DFT results

## O/Al(100) (fcc) with one O adatom per cell, slab cell with in-plane area A = 128 Å^2
r²SCAN results
d_Al-O (mean, added atom–substrate bonds): 1.86 angstrom

## P21/m AuAl(010) with 8.1 O atoms per nm², deposited at random and annealed, mean of 2 samples, 160 Å² surface cell, cell with β = 92°
r²SCAN results
d_Al-O (mean, added atom–substrate bonds): 1.77 angstrom